DFT results

Q: What does HSE06 hybrid DFT give for Zr3Mg (space group Pmmm) (on the lattice of Zr3Zn)?
A: The lowest zone-center optical phonon frequency (negative if imaginary) is 116.2 1/cm.

Task: estimate the DFT (PBEsol) result for La2InGe3Al4 (space group Amm2, no. 38).
Answer: lowest zone-center optical phonon frequency (negative if imaginary) 57.03 1/cm

Task: estimate the r2SCAN meta-GGA result for CrB-type YSi (under uniaxial strain of -1.6% in the [100] direction).
Answer: lowest zone-center optical phonon frequency (negative if imaginary) 156.0 1/cm

Q: What does DFT-LDA give for NiAs-type NbS (space group P63/mmc) (+2% uniaxial strain along [1-100])?
A: The lowest zone-center optical phonon frequency (negative if imaginary) is 154.5 1/cm.

Task: estimate the MACE-MPA-0 (machine-learned potential) result for CoGe2 (space group Fm-3m, no. 225).
Answer: lowest zone-center optical phonon frequency (negative if imaginary) 182.0 1/cm

Q: What does r2SCAN meta-GGA give for VAg3SSe3 (space group R3m, no. 160)?
A: The lowest zone-center optical phonon frequency (negative if imaginary) is 32.33 1/cm.

Q: What does HSE06 hybrid DFT give for Sc4As3S (space group Cmmm, no. 65) (biaxial ε∥ = +1%, (001) plane)?
A: The lowest zone-center optical phonon frequency (negative if imaginary) is 111.9 1/cm.

Task: estimate the r2SCAN meta-GGA result for In3Al2P2Sb3 (space group R3m).
Answer: lowest zone-center optical phonon frequency (negative if imaginary) 28.03 1/cm

Q: What does SOGGA give for Ta5Pt2 (space group I4/mmm)?
A: The lowest zone-center optical phonon frequency (negative if imaginary) is 69.49 1/cm.

Q: What does r2SCAN meta-GGA give for CoNiO2 (space group R-3m, no. 166) (biaxial ε∥ = +2.4%, (0001) plane)?
A: The lowest zone-center optical phonon frequency (negative if imaginary) is 195.5 1/cm.

Q: What does HSE06 hybrid DFT give for Cd4Sr (space group I4/mmm, no. 139) (keeping the SrIn4 lattice)?
A: The lowest zone-center optical phonon frequency (negative if imaginary) is 28.66 1/cm.

Q: What does r2SCAN meta-GGA give for B19 IrMo (biaxial ε∥ = -1%, (001) plane)?
A: The lowest zone-center optical phonon frequency (negative if imaginary) is 107.2 1/cm.